First-principles data

crystal	symmetry	case	functional	remark	substitution energy [eV]
Ba2O22Ti13	Cmce	carbon on the oxygen site (site 5 of 7), 1/44 substitution	PBEsol	-	5.2
BaO3Zr	Imma	scandium on the zirconium site, 1/8 substitution	PBEsol	-	2.5
Ag4CaMg	F-43m	gold on the magnesium site, 1/4 substitution	MS-B86bl	-	0.0
Ga2In3N5	Imm2	antimony on the nitrogen site (site 3 of 3), 1/15 substitution	r²SCAN	-	3.7
chalcopyrite BCuSe2	-	zinc on the boron site, 1/8 substitution	PET-OMat-S+D3(BJ) (machine-learned potential)	-	-1.1
TiNb2Mo5	I4/mmm	V substituting for Ti, 1 in 4	HSE06	-	-0.2
GaTi3Zn2	C2/m	aluminum on the gallium site, 1/6 substitution	r²SCAN	-	0.3
NTi2Zn	P63/mmc	molybdenum on the titanium site, 1/16 substitution	SevenNet-0 (machine-learned potential)	-	1.6
AlIn3N6Sc2	Pmm2	oxygen on the nitrogen site (site 4 of 6), 1/12 substitution	SevenNet-0 (machine-learned potential)	-	-2.1
Co4IrTa	F-43m	zinc on the cobalt site, 1/16 substitution	r²SCAN	doubtful	0.2
Pt3Se8Sn	P-3m1	indium on the platinum site (site 1 of 2), 1/9 substitution	HSE06+D3(BJ)	-	0.1
Mn4Co3	R-3	Cd substituting for Mn (next to 6 Co and 2 Mn), 1 in 16	mBEEF	doubtful: it includes the strain energy of another functional's geometry	1.2
Ag12AuSn3	Amm2	zinc on the tin site (site 1 of 2), 1/6 substitution	r²SCAN	-	0.0
CuInLu	P31m	zirconium on the lutetium site, 1/9 substitution	r²SCAN-L	doubtful: it includes the strain energy of another functional's geometry	0.5
MoTa5	P-3m1	tungsten on the molybdenum site, 1/6 substitution	HSE06	-	0.2
ordered chalcopyrite P2SnZn	-	magnesium on the tin site, 1/10 substitution	PBEsol	-	0.8